Computed values

Within HSE06+D3(BJ), ordered Cd0.625Hg0.375O (P1) (remark: doubtful: it includes the strain energy of another functional's geometry) is found to have a mixing enthalpy with respect to Pnma HgO and Pnma CdO of 21.98 meV/atom.

Cd7HgO8 (Cmmm) was studied in N12 (remark: doubtful: it includes the strain energy of another functional's geometry), where its mixing enthalpy with respect to Pnma HgO and Pnma CdO equals 18.47 meV/atom.